LaNi4Al in P-6m2
functional: r2SCAN
average Bader volume per La atom: 20.2 Å3
average Bader volume per Ni atom: 15.1 Å3
average Bader volume per Al atom: 7.9 Å3